First-principles data

## Ru3Ir2Cu2Al3 [P-1]
r2SCAN results
density of states within about 0.4 eV of the Fermi level: 0.847 states/eV per atom

## Fe11CoB4 [Pm]
r2SCAN results
volume: 9.9 Å³/atom

## monoclinic Rh4CoNi5(110) slab [C2/m], 10.5 Å thick layer
LDA results
net magnetic moment: 0.64 μB/atom

## orthorhombic In2BiTe(001) slab [Cmcm], 12.3 Å thick layer
WC results
remark: doubtful: it includes the strain energy of another functional's geometry
surface energy: 0.27 J/m2

## monoclinic CoCu2Al(010) slab [C2/m], 4.0 Å thick layer
PBEsol results
remark: doubtful
work function: 4.14 eV

## cubic Nb3Ru [Fm-3m]
PBEsol results
density of states within about 0.4 eV of the Fermi level: 0.601 states/eV per atom

## tetragonal RbMg4Bi3 [P4/mmm], Cs substitutional on Rb, 1 out of 4
DD-r2SCANH results
calculated widest gap near the Fermi level: 1.212 eV
calculated gap between filled and empty levels: 1.212 eV

## CoPt2Pd [R-3m]
HSE12 results
net magnetic moment: 0.79 μB/atom

## MnCoSe2 [P-4m2], sheet, 1 layer
rVV10 results
remark: doubtful
mean distance to the nearest neighbour: 2.385 Å
height between the outermost atoms: 2.936 Å
lattice constant a: 3.760 Å

## hexagonal Ti4AlSiN2(11-20) slab [P-6m2], 4.4 Å thick layer
HSE06 results
remark: doubtful: it includes the strain energy of another functional's geometry
surface energy: 2.28 J/m2

## hexagonal Co3N, B substitutional on N, 1 out of 6
PBEsol results
density of states within about 0.4 eV of the Fermi level: 1.261 states/eV per atom
spin polarisation near the Fermi level: -45.69 %
net spin moment of the cell: 15.67 μB
largest spin moment on one atom: 0.994 μB

## tetragonal TiNi4Al5(110) slab [P4/mmm], 8.1 Å thick layer
LDA results
remark: doubtful: it includes the strain energy of another functional's geometry
surface energy: 1.99 J/m2

## tetragonal Ba3Lu2O6(101) slab [I4/mmm], 4.2 Å thick layer
PBEsol results
surface energy: 0.68 J/m2

## rhombohedral TaNb2WS8 [R3m], neutral missing S atom (site 6 of 8), supercell of 36 atoms
vdW-DF-cx results
density of states within about 0.4 eV of the Fermi level: 0.496 states/eV per atom

## Ru4Co, (0001) film, about 11 Å thick ({111} on the underlying cubic axes), with Cu for the outermost Ru
HSE06 results
remark: doubtful
net magnetic moment: 0.97 μB/atom

## tetragonal Ti5GeSb2(101) slab [I4/mcm], 9.2 Å thick layer
HSE06 results
work function: 3.90 eV

## triclinic InPS3Se [P1], Tl substitutional on In, 16.7% Tl-doped
HSE06 results
calculated widest gap near the Fermi level: 2.549 eV
calculated gap between filled and empty levels: 2.549 eV

## rhombohedral SnGe3Se3Te(11-20) slab [R3m], 10.1 Å thick layer
LDA results
ionization energy: 5.04 eV

## rhombohedral CaHf2Ni9 [R-3m], neutral missing Hf atom, supercell of 36 atoms
r2SCAN results
density of states within about 0.4 eV of the Fermi level: 0.871 states/eV per atom
spin polarisation near the Fermi level: -34.14 %
net spin moment of the cell: 6.132 μB
largest spin moment on one atom: 0.395 μB

## tetragonal BaLaTi2O5 [P4/mmm], neutral Ti on the La site, supercell of 36 atoms
PBEsol results
density of states within about 0.4 eV of the Fermi level: 0.406 states/eV per atom

## TaIrRh [P63/mmc], (10-10) surface, 15.2 Å film
r2SCAN results
work function: 3.91 eV

## monoclinic Zn4Ga [C2/m]
r2SCAN results
density of states within about 0.4 eV of the Fermi level: 0.263 states/eV per atom

## damiaoite (PtIn2), Cr substitutional on Pt, 1 out of 8
PBEsol results
density of states within about 0.4 eV of the Fermi level: 0.431 states/eV per atom
spin polarisation near the Fermi level: -1.70 %
net spin moment of the cell: 3.338 μB
largest spin moment on one atom: 3.243 μB

## monoclinic EuSnF7 [P21]
PBEsol results
shortest distance between two atoms: 1.969 Å